The (100) surface of MgAlB4 (Immm) (4.6 Å film) was studied in r2SCAN meta-GGA, where its work function equals 4.71 eV.
Within GGA-PBEsol, Hf$_2$SiGe$_3$N$_8$ (Cm) (remark: doubtful) is found to have a formation energy from the elements of -0.69 eV atom⁻¹.
In$_3$Al$_2$P$_2$As$_3$ (Cm) was studied in GGA-PBEsol, where its polycrystalline longitudinal sound velocity equals 4.928 km/s, its v$_t$ (polycrystal) equals 2.707 km/s and its Debye temperature from elastic wave velocities equals 308.0 K.
Within GGA-PBEsol, ordered CdS$_{0.5}$Se$_{0.5}$ (P3m1) is found to have a lattice parameter along the a axis of 4.216 Å and a lattice constant c of 6.882 Å.
YInN$_2$ (P4/mmm) was studied in GGA-PBE, where its lattice parameter along the a axis equals 3.409 Å, its lattice constant c equals 4.823 Å, its D$_{calc}$ equals 6.865 g/cm^3, its mean nearest-neighbour (NN) spacing equals 2.411 Å and its shortest interatomic distance equals 2.411 Å.
Fe$_2$Co$_3$PdNi$_2$ (Pmmm) was studied in GGA-PBEsol, where its average volume per atom equals 11.2 Å3/atom.
C49 HfSi$_2$(001) surface (thickness t = 3.6 Å) was studied in GGA-PBE (remark: doubtful: it includes the strain energy of another functional's geometry), where its surface energy equals 1.64 J m-2.
Within GGA-PBE, ordered Ge$_{0.75}$Si$_{0.25}$ (P3m1) is found to have a lattice parameter along the a axis of 4.014 Å and a lattice constant c of 13.15 Å.
As substituting for Sb in rock-salt YSb (Fm-3m) (1 in 16) was studied in GGA-PBE, where its near-Fermi-level density of states (DOS, window half-width ≈ 0.4 eV) equals 0.155 states/eV per atom.
ilmenite-type NiTiO$_3$(0001) surface (thickness t = 13.6 Å) was studied in DFT-LDA, where its net spin moment equals 0.38 μB per atom.
Within GGA-PBE, ordered Hf$_{0.5}$Ti$_{0.5}$S$_2$(010) surface (Pc) (thickness t = 12.4 Å) is found to have a mean nearest-neighbour (NN) spacing of 2.397 Å, a vertical distance between the film's topmost and bottommost nuclei of 12.16 Å and a shortest interatomic distance of 2.306 Å.
Cu$_6$As$_2$P$_3$Br$_3$ (R3) was studied in GGA-PBE, where its lattice parameter along the a axis equals 11.74 Å and its lattice constant c equals 7.699 Å.
GaAlPSb(11$\bar{2}$0) surface (P3m1) (thickness t = 8.3 Å) was studied in GGA-PBE, where its ionisation energy equals 5.06 eV.
ordered Si$_{0.625}$Ge$_{0.375}$ (P$\bar{4}$3m) was studied in GGA-PBE, where its average volume per atom equals 21.6 Å3/atom.
Na6AgAuO2 (Fm-3m) was studied in GGA-PBEsol, where its effective mass of electrons equals 0.20 m_0.
A vanadium-on-titanium substitution (next to 6 N) in Ti$_2$Nb$_2$CN$_3$ (Pmmm) (1-in-8 replacement) was studied in GGA-PBEsol, where its near-Fermi-level density of states (DOS, window half-width ≈ 0.4 eV) equals 0.442 states/eV per atom, its near-E$_F$ spin polarization equals 5.35 %, its total spin magnetic moment of the cell equals 1.189 μB and its largest atomic spin magnetic moment equals 1.040 μB.
Al$_5$Cu$_4$Ni (C2/m) was studied in SevenNet-0 (machine-learned potential), where its formation energy from the elements equals -0.32 eV atom⁻¹.
Within r2SCAN meta-GGA, Ca6N2SbAs (Fm-3m) is found to have an effective mass of electrons of 0.25 m_0.
A C$_\text{N}$ center (next to 4 Ta and 2 W) in TaWN$_2$ (Pmm2) (1-in-16 replacement) was studied in GGA-PBEsol, where its near-Fermi-level density of states (DOS, window half-width ≈ 0.4 eV) equals 0.357 states/eV per atom.
Within CHGNet 0.3.0 (machine-learned potential), CuAu-type In$_{0.5}$Ga$_{0.5}$P is found to have an average volume per atom of 23.0 Å3/atom.
Within GGA-PBE, Mn$_2$NiAu(110) surface (P4/mmm) (thickness t = 4.2 Å) is found to have a near-Fermi-level density of states (DOS, window half-width ≈ 0.2 eV) of 0.562 states/eV per atom and a largest atomic spin magnetic moment of 3.929 μB.
Pb$_3$S$_2$Se (I4/mmm) was studied in GGA-PBEsol, where its C$_{33}$ equals 146.0 GPa, its C$_{44}$ equals 18.48 GPa, its polycrystalline Poisson's ratio ν (Hill average) equals 0.269, its polycrystalline longitudinal sound velocity equals 3.558 km/s, its v$_t$ (polycrystal) equals 2.001 km/s and its Debye temperature from elastic wave velocities equals 222.1 K.
Within PET-MAD-S 1.6 (machine-learned potential), a (100) slab of matlockite (PbFCl) (P4/nmm) (thickness t = 8.1 Å) is found to have a surface energy of 0.33 J m-2.
Measurements on bulk SnO (P4/nmm) find a smallest direct gap of 2.27 eV. Within HSE06 hybrid DFT, a 2D form of SnO (Pmn2$_1$) (1 monolayer) is found to have a calculated minimum direct band gap of 3.718 eV.